DFT results

Crystal & System & Functional & Remark & Quadrupole coupling C_Q of ¹¹⁵In [MHz] \\
\hline
a-InGaO (In:Ga = 2:1) & In atom (bonded to 5 O; 3.40 Å from the defect) at an O vacancy holding one H (charge +1; as H on metal; the missing O was bonded to 2 In and 1 Ga; nearest metals Ga at 2.0 Å, In at 2.1 Å, In at 2.2 Å, In at 3.4 Å and In at 3.6 Å) & LAK on r2SCAN geometries & such values missed their lab check, which had only other elements; a learned potential made the glass; includes a lasting rearrangement of the glass & 279 \\